First-principles data

Compound, Space group, Case, Method, Remark, ω_max(Γ) [cm^-1]
CuTlSe2, P-4m2, -, DFT-PBEsol, without LO-TO splitting, 191
CrNiCo4Al2, R-3m, -, SevenNet-0 (machine-learned potential), without LO-TO splitting, 333
Al5RhPt2, P3m1, -, MACE-MPA-0 (machine-learned potential), without LO-TO splitting, 313
rhombohedral InAuSe2, R-3m, -, rev-vdW-DF2, without LO-TO splitting, 245
CdSiO3, P21/c, -1% uniaxial strain along [010], DFT-PBEsol, without LO-TO splitting, 1117
MnNi6Mg, P-6m2, -, PET-OMat-S (machine-learned potential), without LO-TO splitting, 368
hexagonal Zn3RuY3Ge2, P-62m, -, PET-MAD-S 1.6 (machine-learned potential), without LO-TO splitting, 206
C6H5IN2, P-1, -, PET-MAD-S 1.6+D3(BJ) (machine-learned potential), without LO-TO splitting, 3208